AM05 run on C15 Cr2Ti, Mo_Cr, sublattice concentration 1/16 finished: D(E) averaged from about 0.4 eV below to about 0.4 eV above E_F = 0.685 states/eV per atom
HSE06 hybrid DFT run on Cu5Si2S7 (C2) finished: D(E) averaged from about 0.4 eV below to about 0.4 eV above E_F = 0.331 states/eV per atom
PET-MAD-S 1.6 (machine-learned potential) run on InPd2 (Pnma, orthorhombic) finished: cell volume per atom = 16.6 A^3/atom
HISS+SOC run on C2Hf2N5Ti5 (P-1, triclinic), neutral v_N (next to 3 Hf and 3 Ti), 28-atom supercell finished: D(E) averaged from about 0.4 eV below to about 0.4 eV above E_F = 0.259 states/eV per atom
MACE-MPA-0 (machine-learned potential) run on Zr3Ti2Al3 (C2) finished: VRH shear modulus G = 48.23 GPa, VRH-averaged elastic modulus E = 126.4 GPa, highest zone-center phonon frequency of the computed cell = 272.4 cm^-1, Ti5Al3–Zr5Al3 mixing energy (Fmmm endmembers as reference) = 3.892 meV per atom, VRH Poisson's ratio = 0.311, polycrystalline longitudinal sound velocity = 5.954 km/s
DFT (PBEsol) run on Al2Co2Cu (R-3m, rhombohedral), Pt_Co, sublattice concentration 1/14 finished: D(E) averaged from about 0.4 eV below to about 0.4 eV above E_F = 0.966 states/eV per atom, spin polarization near the Fermi level = -37.58 %, net spin magnetic moment per cell = 11.24 μB, highest spin magnetic moment among all atomic sites = 0.976 μB
PET-OMAD-S (machine-learned potential) run on Hf2Ir2La (I4/mmm, tetragonal) finished: wavenumber of the lowest-lying optical phonon at the Brillouin zone centre (negative if imaginary) = 49.03 cm^-1
r2SCAN meta-GGA run on Au4CuSn3 (P-6m2, hexagonal), neutral Cu_Sn (site 2 of 2), 32-atom host supercell, chemical potentials taken from the elemental phases (remark: doubtful) finished: E_form = 0.78 eV
N12 run on AlLuSi (Cmcm, orthorhombic), (100) face, slab thickness = 7.9 Å finished: workfunction = 3.52 eV
HSE06 hybrid DFT run on CdS2Te2Zn3 (P3m1, trigonal), (11-20) face, slab thickness = 8.3 Å finished: theoretical E_g^dir = 2.571 eV
r²SCAN+rVV10 run on Cl6TiV (C2/m, monoclinic), Mn_V, sublattice concentration 1/4 finished: lattice parameter a = 6.126 angstrom, cell parameter along the b axis = 10.60 angstrom, c = 5.930 angstrom, mean dopant–neighbour distance over the 6 closest atoms = 2.501 angstrom, volume change per atom = 1.010 %
HSE06 hybrid DFT run on As2LaScTe2 (Pmn21, orthorhombic) finished: ScAsTe–LaAsTe mixing energy (Pnma endmembers as reference) = 17.18 meV per atom
MEAM (force field) run on Co4Mn (I4/m, tetragonal), (101) face, slab thickness = 8.7 Å finished: surface energy σ = 1.97 J/m2
r2SCAN meta-GGA run on Li3O4Os (C2/m, monoclinic), (010) face, slab thickness = 4.3 Å (remark: not the ground state) finished: workfunction = 4.49 eV
HSE06 hybrid DFT run on AgAl5 (P-3m1, trigonal), (10-10) face, slab thickness = 12.4 Å finished: D(E) averaged from about 0.2 eV below to about 0.2 eV above E_F = 0.380 states/eV per atom
MS-PBEl run on Pd2Te3 (R-3c) finished: D(E) averaged from about 0.4 eV below to about 0.4 eV above E_F = 0.500 states/eV per atom
HSE12s run on AgAs2AuCa2 (P-6m2, hexagonal), (11-20) face, slab thickness = 6.6 Å (remark: doubtful: this k-mesh is coarse for a metal) finished: ionization energy = 4.65 eV
r2SCAN meta-GGA run on Ta3Ir2PdGaAl2 (Amm2) finished: lattice parameter a = 2.910 angstrom, cell parameter along the b axis = 12.92 angstrom, c = 7.479 angstrom, crystal density = 13.67 g/cm^3, avg. NN distance r_NN = 2.663 angstrom, mean separation ⟨d⟩ between aluminum and its 12 closest neighbors = 2.826 angstrom
SevenNet-0 (machine-learned potential) run on InAl5As6 (P1), neutral Al vacancy (site 3 of 3), 36-atom cell, from the pure elements finished: E_form = 2.31 eV
r2SCAN meta-GGA run on Pd5Rh (Cmmm, orthorhombic), (010) face, slab thickness = 11.6 Å finished: avg. NN distance r_NN = 2.720 angstrom, vertical distance between the film's topmost and bottommost nuclei = 9.624 angstrom, shortest interatomic distance = 2.714 angstrom
r2SCAN meta-GGA run on Ti3Sb (I4/mcm), (101) surface, 4.6 Å film finished: workfunction = 3.71 eV
HSE06 hybrid DFT run on GeLaTi (P4/nmm, tetragonal), (100) face, slab thickness = 10.3 Å finished: D(E) averaged from about 0.2 eV below to about 0.2 eV above E_F = 0.385 states/eV per atom, spin polarization near the Fermi level = 16.39 %, highest spin magnetic moment among all atomic sites = 1.150 μB
HSE06 hybrid DFT run on V2MoPd, (110) film, about 11 Å thick, with Pt for the outermost Pd finished: theoretical VBM–CBM gap = 0.00 eV
HISS+SOC run on In2Rh2Sn (P4/mbm, tetragonal), (100) face, slab thickness = 10.6 Å finished: D(E) averaged from about 0.2 eV below to about 0.2 eV above E_F = 0.413 states/eV per atom